DFT results

At the DFT-r2SCAN level, N on O's site in α-Al2O3 (R-3c) (net spin 0 μB at charge +3 and 1 μB at charge +2) (remark: it has rearranged away from the named sites; one charge would lose its carrier to a band; such barriers missed their lab check, and real ones can be far lower) shows a classical hole capture barrier at charge +2 from the configuration coordinate diagram of 0.89 eV.

At the r2SCAN on HSE06 geometries level, a Pd-on-Sn substitution in rutile tin dioxide (charge -1, spin 1/2, about C2h symmetry, nucleus: Sn with 6 O at 2.00 to 2.08 Å, 3.19 Å from the atom with the most spin, mean of 2 alike) (remark: the isotropic part lacks core polarization) shows an isotropic ¹¹⁹Sn hyperfine coupling constant A<sub>iso</sub> of 99.8 MHz and an A<sub>dip</sub>(¹¹⁹Sn) (A∥ = A<sub>iso</sub> + 2A_dip) of -6.50 MHz.